HSE06 ΔSCF on r2SCAN+rVV10 geometries predicts that a surface Si atom (bonded to H and 3 O; 1.4 Å below the adsorbate-free surface's top heavy atom) beside reacted SiH3(NMe2) (split into C2H8NSi (on O) and H (on Si)) on dried amorphous SiO2, with strained, exposed Si and 1.4 free OH per nm² (coverage 0.69 per nm²) (remark: its lab check passed, but had no case like this; one small patch, and a learned potential made the glass; the surface is metastable, as it has a lower form; other products may be lower) has a Si 2p3/2 BE (vs. E_vac of the adsorbate-free surface, one-point calibration to experiment) of 108.49 eV and a Si 2p3/2 CLS relative to the substrate component of -0.36 eV. RPBE ΔSCF on r2SCAN+rVV10 geometries predicts that a surface Si atom (bonded to Si and 4 Ti, and to W of the adsorbate; 0.1 Å below the adsorbate-free surface's top heavy atom; one of 2 alike) beside intact adsorbed WCl5 on bare C54-TiSi2(001) (coverage 0.64 per nm²) (remark: its lab check passed, but had no case like this; the thin slab distorts; the surface is metastable, as it has a lower form; at best metastable, as a reacted form is lower) has a BE(Si 2p3/2) relative to the Fermi edge with single-line experimental calibration of 99.25 eV and a Si 2p3/2 CLS relative to the substrate component of 0.17 eV. HSE06 ΔSCF on r2SCAN+rVV10 geometries gives a surface Si atom (bonded to 3 N, and to O of the adsorbate; 0.2 Å below the adsorbate-free surface's top heavy atom; one of 2 alike) beside reacted H2O2 (split into 2 × OH (on Si)) on clean β-Si₃N₄(0001) slab (0.67 nm⁻² coverage) (remark: its lab check passed, but had no case like this; the surface is metastable, as it has a lower form; other products may be lower) a Si 2p3/2 BE (vs. E_vac of the adsorbate-free surface, one-point calibration to experiment) of 106.83 eV and a Si 2p3/2 CLS relative to the substrate component of 0.01 eV. PBEsol ΔSCF on r2SCAN+rVV10 geometries predicts that a Si atom (in C3H9Si; bonded to 3 C, and to O of the surface) of reacted SiMe3Cl (split into C3H9Si (on O) and Cl (on Y)) on Y₂O₃(111) (bixbyite, fluorinated, bridging F at 3.1 nm⁻²) (0.52 nm⁻² coverage) (remark: its lab check passed, but had no case like this; other products may be lower) has a Si 2p3/2 BE (vs. E_vac of the adsorbate-free surface, one-point calibration to experiment) of 105.81 eV. PBEsol ΔSCF on r2SCAN+rVV10 geometries gives a surface Si atom (bonded to 2 Si, and to O of the adsorbate; 0.3 Å above the adsorbate-free surface's top heavy atom) beside intact adsorbed acetic acid on bare Si(111), with adatoms and rest atoms (2×2) (coverage 0.65 per nm²) (remark: the real surface's full reconstruction is left out; at best metastable, as a reacted form is lower; a bond of the surface opens) a Si 2p3/2 BE (vs. E_vac of the adsorbate-free surface, one-point calibration to experiment) of 104.75 eV and a Si 2p3/2 CLS relative to the substrate component of 0.52 eV. r2SCAN ΔSCF on r2SCAN+rVV10 geometries gives a Si atom (in Cl3Si; bonded to 3 Cl, and to Pt of the surface) of reacted SiHCl3 (split into Cl3Si (on Pt) and H (on Pt)) on bare Pt(111) (coverage 0.94 per nm²) (remark: its lab check passed, but had no case like this; other products may be lower) a BE(Si 2p3/2) relative to the Fermi edge with single-line experimental calibration of 101.44 eV. PBEsol ΔSCF on r2SCAN+rVV10 geometries gives a Si atom (bonded to 2 C and Cl, and to O of the surface) of intact adsorbed SiMe2Cl2 on hydroxylated m-HfO₂(1̄11) with terminal and bridging OH coverages of 2.3 and 2.3 nm⁻² (0.76 nm⁻² coverage) (remark: its lab check passed, but had no case like this; partly dissociated, with a bond stretched by over 18%; at best metastable, as a reacted form is lower) a Si 2p3/2 BE (vs. E_vac of the adsorbate-free surface, one-point calibration to experiment) of 107.04 eV. PBEsol ΔSCF on r2SCAN+rVV10 geometries predicts that a surface Si atom (bonded to 3 C, and to O of the adsorbate; 0.1 Å below the adsorbate-free surface's top heavy atom; one of 3 alike) beside adsorbed atomic O on non-passivated (112̄0) surface of 4H-SiC (0.93 nm⁻² coverage) (remark: a bond of the surface opens) has a Si 2p3/2 BE (vs. E_vac of the adsorbate-free surface, one-point calibration to experiment) of 106.10 eV and a Si 2p3/2 CLS relative to the substrate component of 0.53 eV.